Computed values

L12 Ni3Ge, -4.5% (111) biaxial strain by rSCAN (remark: doubtful: the average over energy may be far from the value at the Fermi level itself, and can even change the other way) → density of states within about 0.2 eV of the Fermi level 0.516 states/eV per atom
YPd6Ga (P4/mmm) by HSE12s → density of states within about 0.2 eV of the Fermi level 0.385 states/eV per atom
Al4Si (I4/m) by HSE06 hybrid DFT → density of states within about 0.2 eV of the Fermi level 0.373 states/eV per atom
ScLaAl2Si2 (P-3m1) by HSE06 hybrid DFT → density of states within about 0.2 eV of the Fermi level 0.215 states/eV per atom, shear modulus (Hill average) 59.78 GPa, Young's modulus (Hill average) 145.7 GPa, elastic constant C11 195.3 GPa, elastic constant C12 71.66 GPa, elastic constant C13 45.96 GPa
ZrIr7 (Fm-3m) by rev-vdW-DF2 → density of states within about 0.2 eV of the Fermi level 0.737 states/eV per atom
LaNi2Al3 (P6/mmm) by rMS-RPBEl → density of states within about 0.2 eV of the Fermi level 0.671 states/eV per atom
Hf2PdSi2 (Immm), at 1.5 GPa by r2SCAN+D3(BJ) → density of states within about 0.2 eV of the Fermi level 0.480 states/eV per atom
W3Rh (Pm-3m) by DFT (PBEsol) → density of states within about 0.2 eV of the Fermi level 0.976 states/eV per atom, mean Fermi velocity 5.892 10⁵ m/s, shear modulus (Hill average) 94.16 GPa, Young's modulus (Hill average) 256.6 GPa, elastic constant C11 374.5 GPa, elastic constant C12 279.3 GPa
ZrTiTe4 (P2/m) by LDA (VWN) (remark: doubtful) → density of states within about 0.2 eV of the Fermi level 0.377 states/eV per atom
LaZr3 (Pmm2) by DFT-LDA → density of states within about 0.2 eV of the Fermi level 1.323 states/eV per atom, mean Fermi velocity 2.730 10⁵ m/s
orthorhombic TiPd martensite, +3.38% shear, axes [001] and [100] by r2SCAN+SOC → density of states within about 0.2 eV of the Fermi level 1.033 states/eV per atom, mean Fermi velocity 3.226 10⁵ m/s, energy relative to the unstrained cell 1.815 meV/atom, shear stress 1.207 GPa
TaNi2Al (P4/mmm) by HSE06 hybrid DFT → density of states within about 0.2 eV of the Fermi level 0.510 states/eV per atom, shear modulus (Hill average) 80.69 GPa, Young's modulus (Hill average) 213.1 GPa, elastic constant C11 256.8 GPa, elastic constant C12 180.4 GPa, elastic constant C13 152.9 GPa
YLuInO2 (I4mm) by r2SCAN meta-GGA → density of states within about 0.2 eV of the Fermi level 0.386 states/eV per atom
In4NAs3 (Amm2), -2.25% biaxial strain in the (001) plane, other dimensions held by DFT (PBEsol) → density of states within about 0.2 eV of the Fermi level 0.157 states/eV per atom, energy relative to the unstrained cell 11.09 meV/atom, mean in-plane stress, positive in tension -3.373 GPa
La2Ge2Se (R-3m) by r2SCAN-L → density of states within about 0.2 eV of the Fermi level 0.369 states/eV per atom
NiAs-type SnCu, -1.2% (10-10) biaxial strain by DFT (PBEsol) → density of states within about 0.2 eV of the Fermi level 0.323 states/eV per atom, mean Fermi velocity 11.62 10⁵ m/s, energy relative to the unstrained cell 2.071 meV/atom, mean in-plane stress, positive in tension -1.601 GPa
CuAuAg4 (C2/m) by r2SCAN+SOC → density of states within about 0.2 eV of the Fermi level 0.261 states/eV per atom
HfTiMo2N4 (P2/m) by r2SCAN meta-GGA → density of states within about 0.2 eV of the Fermi level 0.327 states/eV per atom
TaHfW4Mo2 (P-4m2) by DFT (PBEsol) → density of states within about 0.2 eV of the Fermi level 0.554 states/eV per atom, shear modulus (Hill average) 110.9 GPa, Young's modulus (Hill average) 292.0 GPa, elastic constant C11 406.0 GPa, elastic constant C12 213.5 GPa, elastic constant C13 177.7 GPa
LaAu4Ag2 (I4/mmm) by SG4 → density of states within about 0.2 eV of the Fermi level 0.545 states/eV per atom
1T-NbSe2 (P-3m1) by HSE06+D3(BJ) → density of states within about 0.2 eV of the Fermi level 0.416 states/eV per atom, mean Fermi velocity 6.491 10⁵ m/s
MgCd3 (I4/mmm), at the lattice parameters of MgAg3 by DFT-LDA → density of states within about 0.2 eV of the Fermi level 0.306 states/eV per atom, mean Fermi velocity 11.34 10⁵ m/s
Ba2PtAu (Amm2) by r2SCAN+SOC → density of states within about 0.2 eV of the Fermi level 0.567 states/eV per atom, mean Fermi velocity 4.903 10⁵ m/s
Ti2TaPd3Ge3 (Amm2) by LDA (VWN) → density of states within about 0.2 eV of the Fermi level 0.525 states/eV per atom